DFT results

Task: estimate the optB86b-vdW result for the (100) WPt3 surface [Pmmn] (slab thickness = 9.1 Å).
Answer: D(E) averaged from about 0.2 eV below to about 0.2 eV above EF 0.790 states/eV per atom

Q: What does r2SCAN meta-GGA give for the (001) Pt6Pd5Ga surface [Immm] (slab thickness = 17.5 Å)?
A: The D(E) averaged from about 0.2 eV below to about 0.2 eV above EF is 1.277 states/eV per atom.

Q: What does DFT-LDA give for the (10-10) Zr2Ni4ZnAl surface [P-3m1] (slab thickness = 3.5 Å)?
A: The D(E) averaged from about 0.2 eV below to about 0.2 eV above EF is 1.001 states/eV per atom.

Task: estimate the rMS-RPBEl result for the (11-20) BaZn2Al surface [R3m] (slab thickness = 8.7 Å) (remark: doubtful).
Answer: D(E) averaged from about 0.2 eV below to about 0.2 eV above EF 0.452 states/eV per atom

Task: estimate the TM result for the (001) Ba2IrO4 surface [I4/mmm] (slab thickness = 19.8 Å).
Answer: D(E) averaged from about 0.2 eV below to about 0.2 eV above EF 0.546 states/eV per atom

Q: What does HISS give for the (100) FeIr2Pt surface [I-4m2] (slab thickness = 3.8 Å)?
A: The D(E) averaged from about 0.2 eV below to about 0.2 eV above EF is 0.358 states/eV per atom, the spin polarization around the Fermi energy is 12.09 % and the largest local spin magnetic moment μ_spin is 3.624 μ_B.

Task: estimate the HSE12s+SOC result for a (10-10)-cut slab of Ca2YGa6 (approximately 13 Å in thickness, {11-20}-oriented in the parent hexagonal frame, cadmium in place of the outermost calcium).
Answer: D(E) averaged from about 0.2 eV below to about 0.2 eV above EF 0.442 states/eV per atom

Q: What does DFT (PBEsol) give for the (100) Zr4N3 surface [I4/mmm] (slab thickness = 11.4 Å)?
A: The D(E) averaged from about 0.2 eV below to about 0.2 eV above EF is 0.525 states/eV per atom.

Task: estimate the r²SCAN+rVV10 result for Zr4C2O [C2/m].
Answer: D(E) averaged from about 0.2 eV below to about 0.2 eV above EF 0.339 states/eV per atom

Q: What does DFT (PBEsol) give for the (100) TaW6 surface [I4/mmm] (slab thickness = 6.3 Å)?
A: The D(E) averaged from about 0.2 eV below to about 0.2 eV above EF is 0.975 states/eV per atom.

Q: What does DFT (PBEsol) give for the (101) CaY2O2 surface [I4/mmm] (slab thickness = 11.3 Å) (remark: doubtful)?
A: The D(E) averaged from about 0.2 eV below to about 0.2 eV above EF is 0.771 states/eV per atom.

Q: What does r2SCAN meta-GGA give for the (100) LaCoSb2 surface [P4/nmm] (slab thickness = 6.5 Å) (remark: doubtful)?
A: The D(E) averaged from about 0.2 eV below to about 0.2 eV above EF is 0.575 states/eV per atom and the spin polarization around the Fermi energy is -23.62 %.

Q: What does r²SCAN+D3(BJ)+SOC give for the (010) ordered W0.5Mo0.5Ge0.5Si1.5 surface [Cmcm] (slab thickness = 11.9 Å)?
A: The D(E) averaged from about 0.2 eV below to about 0.2 eV above EF is 0.331 states/eV per atom.

Q: What does r²SCAN+rVV10 give for BaPd2GeAs [I4/mmm] (remark: doubtful)?
A: The D(E) averaged from about 0.2 eV below to about 0.2 eV above EF is 0.350 states/eV per atom.

Task: estimate the r²SCAN+SOC result for the (001) Y2Al3Si2 surface [C2/m] (slab thickness = 19.3 Å).
Answer: D(E) averaged from about 0.2 eV below to about 0.2 eV above EF 0.391 states/eV per atom

Q: What does DFT (PBEsol) give for the (10-11) PtAg surface [R-3m] (slab thickness = 4.8 Å)?
A: The D(E) averaged from about 0.2 eV below to about 0.2 eV above EF is 1.052 states/eV per atom.

Q: What does r²SCAN+SOC give for the (311) Cu3Au-type Pt3In surface (slab thickness = 7.2 Å)?
A: The D(E) averaged from about 0.2 eV below to about 0.2 eV above EF is 0.782 states/eV per atom.

Q: What does HSE06 hybrid DFT give for Ti2Ta [P6/mmm]?
A: The D(E) averaged from about 0.2 eV below to about 0.2 eV above EF is 0.908 states/eV per atom and the average electron speed at the Fermi level is 3.733 10⁵ m/s.

Q: What does DFT (PBEsol) give for a (010)-cut slab of La5FeAg2 (~12 Å thick, indexed on the ordered crystal's axes)?
A: The D(E) averaged from about 0.2 eV below to about 0.2 eV above EF is 0.983 states/eV per atom.

Task: estimate the DFT (PBEsol) result for a (11-20) film of Ta2VC2 (about 9 Å thick (on the ordered crystal's own axes), with Hf for the outermost Ta).
Answer: D(E) averaged from about 0.2 eV below to about 0.2 eV above EF 0.437 states/eV per atom

Task: estimate the TM result for the (101) CsRh2As2 surface [I4/mmm] (slab thickness = 3.8 Å) (remark: doubtful).
Answer: D(E) averaged from about 0.2 eV below to about 0.2 eV above EF 1.022 states/eV per atom

Q: What does MGGAC give for Sc3Ru2Au [P4/mmm]?
A: The D(E) averaged from about 0.2 eV below to about 0.2 eV above EF is 0.376 states/eV per atom.

Task: estimate the HSE06 hybrid DFT result for the (11-20) Ni2Cu2Al3 surface [R3m] (slab thickness = 6.7 Å).
Answer: D(E) averaged from about 0.2 eV below to about 0.2 eV above EF 0.402 states/eV per atom

Task: estimate the AM05 result for the (100) TaB2 surface [I41/amd] (slab thickness = 9.5 Å).
Answer: D(E) averaged from about 0.2 eV below to about 0.2 eV above EF 0.236 states/eV per atom

Task: estimate the WC result for the (100) ZrTiSi surface [P4/nmm] (slab thickness = 9.4 Å).
Answer: D(E) averaged from about 0.2 eV below to about 0.2 eV above EF 1.154 states/eV per atom

Q: What does LDA (VWN) give for PdAg3 [P63/mmc]?
A: The D(E) averaged from about 0.2 eV below to about 0.2 eV above EF is 0.300 states/eV per atom.

Q: What does r²SCAN+D3(BJ)-ATM+SOC give for Ta2NbAsP2 [Amm2]?
A: The D(E) averaged from about 0.2 eV below to about 0.2 eV above EF is 0.154 states/eV per atom.

Q: What does HSE12s give for the (110) surface of TaMoN [P4/nmm] (4.3 Å film)?
A: The D(E) averaged from about 0.2 eV below to about 0.2 eV above EF is 0.371 states/eV per atom.

Task: estimate the HSE06 hybrid DFT result for the (010) Ti6Ir5 surface [Cmmm] (slab thickness = 19.0 Å).
Answer: D(E) averaged from about 0.2 eV below to about 0.2 eV above EF 0.495 states/eV per atom

Q: What does HSE06 hybrid DFT give for EuCo2P2 [I4/mmm]?
A: The D(E) averaged from about 0.2 eV below to about 0.2 eV above EF is 0.324 states/eV per atom, the spin polarization around the Fermi energy is 13.02 % and the largest local spin magnetic moment μ_spin is 6.805 μ_B.

Task: estimate the r2SCAN meta-GGA result for the (110) ScHfN2 surface [P4/mmm] (slab thickness = 11.2 Å).
Answer: D(E) averaged from about 0.2 eV below to about 0.2 eV above EF 0.266 states/eV per atom

Task: estimate the DFT (PBEsol) result for a (11-20)-cut slab of AuBi2As (thickness t ≈ 10 Å (ordered-cell indices), Cu substitution at the outermost Au sites) (remark: doubtful).
Answer: D(E) averaged from about 0.2 eV below to about 0.2 eV above EF 0.465 states/eV per atom